Simulation summary

compound	functional	remark	result
a-Al₀.₆₆Mg₀.₂₂Zr₀.₁₂O₁.₄₅	r2SCAN with HSE06's shift	a learned potential made the glass	calculated Eg (Tauc) 5.70 eV; refractive index at a wavelength of 633 nm 1.748
amorphous silicon aluminum barium oxynitride (Si₀.₇Al₀.₂₃Ba₀.₀₇O₀.₄₇₉N₀.₈₉)	r2SCAN with HSE06's shift	a learned potential made the glass	calculated Eg (Tauc) 4.60 eV; refractive index at a wavelength of 633 nm 1.886
amorphous Si47Zr24Al23Ti6 oxide	r2SCAN with HSE06's shift	a learned potential made the glass	calculated Eg (Tauc) 4.92 eV; refractive index at a wavelength of 633 nm 1.725
a-Ti₀.₆₃Al₀.₂₄La₀.₁₃O₁.₈₁	r2SCAN with HSE06's shift	a learned potential made the glass	calculated Eg (Tauc) 4.22 eV; refractive index at a wavelength of 633 nm 2.208
a-Si₀.₆₁B₀.₂₆Ba₀.₁₃O₁.₇₄	r2SCAN with HSE06's shift	a learned potential made the glass	calculated Eg (Tauc) 6.88 eV; refractive index at a wavelength of 633 nm 1.529
a-Te₀.₆₇Ga₀.₁₉Ge₀.₁₄	r2SCAN with HSE06's shift	a learned potential made the glass; this method failed a lab check: Tauc gap, between like materials	calculated Eg (Tauc) 0.667 eV
amorphous Si62Al22Ca16 oxynitride with 46% N	r2SCAN with HSE06's shift	a learned potential made the glass	calculated Eg (Tauc) 5.28 eV; refractive index at a wavelength of 633 nm 1.812
a-Se₀.₅₇Ge₀.₂₅Sb₀.₁₈	r2SCAN with HSE06's shift	a learned potential made the glass; this method failed a lab check: Tauc gap, between like materials	calculated Eg (Tauc) 1.18 eV
amorphous Si oxynitride with 74% N	r2SCAN with HSE06's shift	a learned potential made the glass	calculated Eg (Tauc) 5.03 eV; refractive index at a wavelength of 633 nm 1.906
amorphous Al47Ca40Si13 oxide	r2SCAN with HSE06's shift	a learned potential made the glass	calculated Eg (Tauc) 5.53 eV; refractive index at a wavelength of 633 nm 1.673
amorphous Si78Zr22 oxynitride with 28% N	r2SCAN with HSE06's shift	a learned potential made the glass	calculated Eg (Tauc) 4.07 eV; refractive index at a wavelength of 633 nm 1.809
amorphous aluminum lanthanum hafnium zirconium oxynitride (Al₀.₆La₀.₂₈Hf₀.₀₆Zr₀.₀₆O₀.₇₁₆N₀.₅₆₃)	r2SCAN with HSE06's shift	a learned potential made the glass	calculated Eg (Tauc) 3.85 eV; refractive index at a wavelength of 633 nm 2.118
a-Ta₀.₃₁Hf₀.₂₈Ti₀.₂₁Ge₀.₂O₂.₁₆	r2SCAN with HSE06's shift	a learned potential made the glass	calculated Eg (Tauc) 4.48 eV; refractive index at a wavelength of 633 nm 2.055
a-Sb₀.₄₂Se₀.₃₂Te₀.₂Ge₀.₀₆	r2SCAN with HSE06's shift	a learned potential made the glass; this method failed a lab check: Tauc gap, between like materials	calculated Eg (Tauc) 0.777 eV
amorphous B53Al35Y12 oxide	r2SCAN with HSE06's shift	a learned potential made the glass	calculated Eg (Tauc) 6.75 eV; refractive index at a wavelength of 633 nm 1.622
a-Ti₀.₇₄Hf₀.₁₉Ba₀.₀₇O₁.₉₃	r2SCAN with HSE06's shift	a learned potential made the glass	calculated Eg (Tauc) 4.15 eV; refractive index at a wavelength of 633 nm 2.302
a-Ta₀.₇₁Ti₀.₂₁Ge₀.₀₈O₂.₃₅	r2SCAN with HSE06's shift	a learned potential made the glass	calculated Eg (Tauc) 4.46 eV; refractive index at a wavelength of 633 nm 2.121
amorphous Ge35Se48Te17	r2SCAN with HSE06's shift	a learned potential made the glass; this method failed a lab check: Tauc gap, between like materials	calculated Eg (Tauc) 0.941 eV
a-Ge₀.₄Te₀.₃₁As₀.₂P₀.₀₉	r2SCAN with HSE06's shift	a learned potential made the glass; this method failed a lab check: Tauc gap, between like materials	calculated Eg (Tauc) 0.491 eV
amorphous Hf80Y20 oxide	r2SCAN with HSE06's shift	a learned potential made the glass	calculated Eg (Tauc) 5.52 eV; refractive index at a wavelength of 633 nm 2.067
amorphous silicon yttrium oxynitride (Si₀.₇Y₀.₃O₁.₁₀₅N₀.₄₉₇)	r2SCAN with HSE06's shift	a learned potential made the glass	calculated Eg (Tauc) 4.92 eV; refractive index at a wavelength of 633 nm 1.834
a-Hf₀.₈₉Ta₀.₁₁Ox	r2SCAN with HSE06's shift	a learned potential made the glass	calculated Eg (Tauc) 5.01 eV; refractive index at a wavelength of 633 nm 2.112
a-Hf₀.₇₁Si₀.₂₉Ox	r2SCAN with HSE06's shift	a learned potential made the glass	calculated Eg (Tauc) 5.80 eV; refractive index at a wavelength of 633 nm 1.914
a-Ta₀.₅₁Hf₀.₂₈Si₀.₂₁O₂.₂₅	r2SCAN with HSE06's shift	a learned potential made the glass	calculated Eg (Tauc) 4.92 eV; refractive index at a wavelength of 633 nm 1.991
a-Ge₀.₄₂Se₀.₃As₀.₂₈	r2SCAN with HSE06's shift	a learned potential made the glass; this method failed a lab check: Tauc gap, between like materials	calculated Eg (Tauc) 0.758 eV
a-Ta₀.₈₁Hf₀.₁₉Ox	r2SCAN with HSE06's shift	a learned potential made the glass	calculated Eg (Tauc) 4.77 eV; refractive index at a wavelength of 633 nm 2.088
amorphous Ti38La35Hf27 oxide	r2SCAN with HSE06's shift	a learned potential made the glass	calculated Eg (Tauc) 4.39 eV; refractive index at a wavelength of 633 nm 2.153
a-Se₀.₄₈Ge₀.₃₅As₀.₁₇	r2SCAN with HSE06's shift	a learned potential made the glass; this method failed a lab check: Tauc gap, between like materials	calculated Eg (Tauc) 1.07 eV
a-Ge₀.₄₅Te₀.₃₉Se₀.₁₆	r2SCAN with HSE06's shift	a learned potential made the glass; this method failed a lab check: Tauc gap, between like materials	calculated Eg (Tauc) 0.511 eV
amorphous Ge49Se27Te24	r2SCAN with HSE06's shift	a learned potential made the glass; this method failed a lab check: Tauc gap, between like materials	calculated Eg (Tauc) 0.582 eV
a-Si–Al–Mg–B–O–N (26.1 at.% Si, 6.4 at.% Al, 5.6 at.% Mg, 4.7 at.% B, 22.9 at.% O and 34.3 at.% N)	r2SCAN with HSE06's shift	a learned potential made the glass	calculated Eg (Tauc) 4.98 eV; refractive index at a wavelength of 633 nm 1.840
a-Hf₀.₃₃Al₀.₃Y₀.₂₄Ta₀.₁₃O₁.₇₉	r2SCAN with HSE06's shift	a learned potential made the glass	calculated Eg (Tauc) 5.14 eV; refractive index at a wavelength of 633 nm 1.963